Mn2Pd4SiGe in Amm2, spins alternating (100) planes; DFT (r2SCAN) (remark: doubtful: it includes the strain energy of another functional's geometry); energy relative to the ferromagnetic start: 31.09 meV per Mn atom
Na$_{2}$LiCu$_{3}$C$_{6}$ in R32, #155; hybrid DFT (HSE06) (remark: doubtful: it includes the strain energy of another functional's geometry); energy of formation: 0.29 eV/atom
Fe4SiGe3 in Cm, spins ferromagnetic; WC; net moment: 0.65 μB/atom
CdHg2ZnS4 in P3m1; SevenNet-l3i5 (machine-learned potential); elastic constant C44: 13.43 GPa; Poisson's ratio (Hill average): 0.369; longitudinal speed of sound in a polycrystal: 3.566 km/s; transverse speed of sound in a polycrystal: 1.624 km/s; elastic Debye temperature: 186.1 K
Pd$_{9}$CuSn$_{2}$ in P4/mmm, #123, uniaxially strained by -2% along [110]; DFT (r2SCAN); volume: 15.4 Å³/atom
Li$_{2}$Ga$_{2}$SiS$_{6}$ in Cc, #9; DFT (PBEsol); transverse speed of sound in a polycrystal: 2.697 km/s; elastic Debye temperature: 327.2 K
cesium hexafluorostannate(IV) (Cs$_{2}$SnF$_{6}$) in Fm$\bar{3}$m, #225; DFT (PBEsol); shear modulus (Hill average): 5.62 GPa; Young's modulus (Hill average): 14.87 GPa; elastic constant C11: 21.75 GPa; elastic constant C12: 10.22 GPa; elastic constant C44: 5.52 GPa
CoCu$_{15}$ in P$\bar{6}$m2, #187; SevenNet-0 (machine-learned potential); volume: 11.8 Å³/atom
SrCoNiP$_{2}$ in F222, #22, ordered I$\bar{4}$m2 structure; DFT (PBEsol); net moment: 0.00 μB/atom
MnCu$_{4}$In$_{3}$ in P3m1, #156; DFT (PBEsol); energy of formation: 0.29 eV/atom
orthorhombic tridymite (silicon dioxide) in C222$_{1}$, #20, uniaxially strained by +2% along [100]; hybrid DFT (HSE06) (remark: doubtful); hole mass (harmonic mean over directions): 2.141 m_e
NbMnNi$_{2}$ in I4/mmm, #139; MACE-MPA-0 (machine-learned potential); lowest optical phonon at the zone centre (negative if imaginary): 157.7 cm⁻¹
vanadium digermanide (VGe$_{2}$) in I4/mmm, #139; vdW-DF3-opt1; density of states within about 0.2 eV of the Fermi level: 0.435 states/eV per atom; mean Fermi velocity: 4.784 10⁵ m/s; shear modulus (Hill average): 108.5 GPa; Young's modulus (Hill average): 258.6 GPa; elastic constant C11: 224.1 GPa; elastic constant C12: 120.4 GPa
CoNi$_{3}$Cu$_{3}$ in I4mm, #107; DFT (PBEsol); volume: 10.8 Å³/atom
TaAs$_{2}$PO$_{10}$ in Fmmm, #69, pressurized to 8 GPa; DFT-LDA; calculated band gap: 0.78 eV
Ca3La3As2PS3 in Cm; DFT (r2SCAN); volume: 26.6 Å³/atom